Calculations on Fe3CoPtNi (space group P3m1) (-0.75% biaxial strain in the (0001) plane) with DFT-LDA yield a lattice strain Δd/d_0 of the (0001) planes of 0.443 %.
Calculations on Mo2SSeTe2 (space group P3m1) (+0.75% biaxial strain parallel to (0001)) with PBE+D3(BJ) yield a lattice strain Δd/d_0 of the (0001) planes of -0.306 %.
With DFT (PBEsol), we obtain for Ga2InO6Sc (space group R3) (+2.25% biaxial strain parallel to (0001)) a lattice strain Δd/d_0 of the (0001) planes of -1.952 %.
Calculations on MoNbS2Se2 (space group P-6m2) (-3% biaxial strain parallel to (0001)) with rev-vdW-DF2 yield a lattice strain Δd/d_0 of the (0001) planes of 1.340 %.
Calculations on GaAlN2 (space group P3m1) (-1.2% biaxial strain in the (0001) plane) with DFT (PBE) yield a lattice strain Δd/d_0 of the (0001) planes of 0.569 %.
Calculations on AlAsGa2P2 (space group P3m1) (-2.4% biaxial strain parallel to (0001)) with DFT (PBE) yield a lattice strain Δd/d_0 of the (0001) planes of 1.112 %.
With PBE+D3(BJ), we obtain for Mo3Se4Te4Ti (space group P3m1) (-2% biaxial strain parallel to (0001)) a lattice strain Δd/d_0 of the (0001) planes of 0.920 %.
Calculations on Pb5S3Se2 (space group R-3m) (+1.5% biaxial strain parallel to (0001)) with DFT (PBEsol) yield a lattice strain Δd/d_0 of the (0001) planes of -1.646 %.
Calculations on Ge3N8Si3 (space group R3) (-4.5% biaxial strain parallel to (0001)) with DFT (PBEsol) yield a lattice strain Δd/d_0 of the (0001) planes of 2.530 %.
With DFT (r2SCAN), we obtain for LaBiFe2O6 (space group R3) (-1.6% biaxial strain in the (0001) plane) a lattice strain Δd/d_0 of the (0001) planes of 1.437 %.
Calculations on AlInN2 (space group R-3m) (+1% biaxial strain parallel to (0001)) with DFT (PBEsol) yield a lattice strain Δd/d_0 of the (0001) planes of -0.397 %.
With DFT (PBE), we obtain for TiAl (space group P-6m2) (+1% biaxial strain in the (0001) plane) a lattice strain Δd/d_0 of the (0001) planes of -0.625 %.
With DFT (PBE), we obtain for AgF5Li4 (space group R-3m) (+1% biaxial strain parallel to (0001)) a lattice strain Δd/d_0 of the (0001) planes of -0.485 %.
Calculations on Co3RuSi4 (space group R3) (-2% biaxial strain parallel to (0001)) with DFT (PBEsol) yield a lattice strain Δd/d_0 of the (0001) planes of 1.697 %.
Calculations on AlBNP (space group R3m) (+2% biaxial strain parallel to (0001)) with DFT (PBEsol) yield a lattice strain Δd/d_0 of the (0001) planes of -0.590 %.
With PBE+D3(BJ), we obtain for Ga4S2SeTe (space group P3m1) (-1% biaxial strain parallel to (0001)) a lattice strain Δd/d_0 of the (0001) planes of 0.572 %.
Calculations on AsBaLi (space group P-6m2) (-2.4% biaxial strain parallel to (0001)) with DFT (PBE) yield a lattice strain Δd/d_0 of the (0001) planes of 0.781 %.
With DFT (PBEsol), we obtain for Hf2WMo2C5 (space group R-3m) (-2% biaxial strain in the (0001) plane) a lattice strain Δd/d_0 of the (0001) planes of 1.961 %.
With PBE+D3(BJ), we obtain for MoS3SeW (space group P3m1) (-0.5% biaxial strain parallel to (0001)) a lattice strain Δd/d_0 of the (0001) planes of 0.172 %.
With DFT (PBEsol), we obtain for AsBrCd2 (space group P3m1) (+1% biaxial strain parallel to (0001)) a lattice strain Δd/d_0 of the (0001) planes of -0.854 %.
Calculations on SSe3W2 (space group P3m1) (-3.6% biaxial strain parallel to (0001)) with rev-vdW-DF2 yield a lattice strain Δd/d_0 of the (0001) planes of 1.663 %.
With DFT (PBEsol), we obtain for K5AgS3 (space group P-62m) (-3% biaxial strain in the (0001) plane) a lattice strain Δd/d_0 of the (0001) planes of 0.081 %.
With rVV10, we obtain for GaGe2SbTe5 (space group P3m1) (-0.75% biaxial strain in the (0001) plane) a lattice strain Δd/d_0 of the (0001) planes of 0.878 %.
Calculations on Cd3HgTe4 (space group P3m1) (+0.5% biaxial strain in the (0001) plane) with DFT (PBEsol) yield a lattice strain Δd/d_0 of the (0001) planes of -0.385 %.